Computed values

When a HfWSi(1 0 1) slab [Pnma, no. 62] is calculated with DFT-r2SCAN, the work function is 3.84 eV.

When Ag2ZnIn2S5 [Cm, no. 8] is calculated with r2SCAN+rVV10, the E_form is -0.62 eV/atom.

When Y2AlSi2 [Immm] is calculated with Meep, on r2SCAN, the ER of the wire-grid polarizer (WGP) at 248 nm is 28.0 dB and the transmission of the wire grid at 248 nm is 48 %.

We ran DFT-HSE06 on Ba2ZnN2 [I4/mmm, no. 139] and found that its theoretical min. direct gap is 1.27 eV.